First-principles data

We ran DFT (r2SCAN) on Y9Al3N2 (yttrium aluminum nitride) in P-3m1 and found that its worst-axis ρ_0λ is 29.9 ×10⁻¹⁶ Ω m² and its transport spin polarization is 1 %.
We ran DFT (r2SCAN) on the Ti-Pd-Au-Ga compound TiPdAuGa in F-43m and found that its colour parameter L* is 75, its CIE 1976 a* coordinate is -9, its CIELAB b* is -3 and its colour coordinate C* (CIELAB) is 9.